Computed values

Cs2MnCl5Br (I4mm) by SCAN+rVV10 → highest spin moment of any atom 2.981 μB